Simulation summary

When hafnium-doped wurtzite Al0.75Sc0.25N (6.25% of the cation sites) with 2.08% compensating cation vacancies ((0001) film at -2% biaxial strain, one quasi-random Al32Sc12Hf3N48 cell, uniform polarization reversal through the layered hexagonal structure) is calculated with r2SCAN meta-GGA (remark: not checked against measurements), the activation barrier for ferroelectric switching is 327.1 meV per formula unit, the end-point energy difference of the switching path (final minus initial) at fixed dopant arrangement is 9.0 meV per formula unit and the half the switched polarization along c is 115.6 μC/cm2. When the aqueous cleavage of the Si-O bond of Si(CH2NH2)(OH)2-OSiH3 (a cluster model of a low-k film or a silane's monolayer) by acid hydrolysis with H3O⁺ (3 further explicit waters, etchant at 1 mol/L, associative path) is calculated with r2SCAN-D4/SMD//B3LYP-D4 (remark: this method missed its lab check), the reactant-complex free energy at 25 °C, referenced to the free reactants is -46.9 kJ/mol, the ΔG(INT) vs. separated reactants (adduct, 25 °C) is 16.9 kJ/mol and the Gibbs free energy of the product complex relative to the separated reactants at 25 °C is -34.6 kJ/mol. When CO adsorbed on (110)-oriented, Al/Ni-terminated NiAl after predeposition of 12.8 Al atoms per nm² (0.94 nm² cell) is calculated with RPBE//rev-vdW-DF2 (remark: the same calculation in rev-vdW-DF2 missed its lab check on clean surfaces; the surface itself rearranges), the chemisorption or physisorption energy (negative if bound) is -0.25 eV and the ΔE_ads relative to the clean surface (positive = weaker adsorption) is 0.67 eV. When carbon on the nitrogen site in h-BN (net spin 0 μB at charge +1 and 1 μB at charge 0) is calculated with r2SCAN + one-dimensional multiphonon theory with HSE06 coupling (remark: one charge would lose its carrier to a band; such values missed their lab check badly, and real capture can be far faster), the hole-capture cross section of the 0 charge state at room temperature, direct multiphonon process is 1.6e-18 cm². We ran r2SCAN meta-GGA on interstitial H in zinc-blende CdTe (F-43m) (net spin 1 μB at charge 0 and 0 μB at charge -1) (remark: one charge is never the lowest (negative U)) and found that its mass-weighted atomic displacement between the relaxed 0 and -1 charge states is 17.90 amu^½ Å and its largest atomic displacement between the 0 and -1 charge states is 2.51 Å. We ran optB88-vdW on rev-vdW-DF2 geometries on an ordered monolayer of the phosphonic acid C18H39O3P (R-PO(OH)2 → RPO3H* + ½ H2, R = octadecyl) on clean Cu(110) (4.46 molecules per nm², 2 per cell) (remark: not checked against measurements; noisy by about 0.05 eV) and found that its substrate workfunction (WF) before SAM deposition is 4.75 eV. When the reaction Si2H6(g) → SiH3* + SiH3* (dissociative adsorption; SiH3 goes to the In adatom and SiH3 to the In rest atom) at an adatom and the nearest rest atom (bare In and bare In) on clean In-adatom InN(0001)-(2×2) surface (1.30 nm² cell) is calculated with rev-vdW-DF2//r2SCAN+rVV10 (remark: not checked against measurements; its electronic state is in doubt), the ΔE_rxn from the separated reactants to the product is -0.67 eV. When a C atom (in C11H20O2; bonded to 3 H and C; one of 6 alike) of reacted 2,2,6,6-tetramethyl-3,5-heptanedione (enol) (turned into C12H23O2 (with CH3 from the slab, on Si)) on amorphous SiO2 with 2.1 OSiMe3 and 2.1 OH per nm² (coverage 0.69 per nm²) is calculated with r2SCAN on r2SCAN+rVV10 geometries (remark: one small patch, and a learned potential made the glass; the surface is metastable, as it has a lower form; other products may be lower), the ground-state QTAIM charge of C is 0.17 e, the C Bader charge (core-hole state, incl. hole charge) is -1.09 e, the increase in the adsorbate's Bader electron population with the core hole (an overestimate of the charge transfer) is 0.10 and the spread of initial-state C 1s binding-energy shifts over like sites (maximum minus minimum) is 0.23 eV.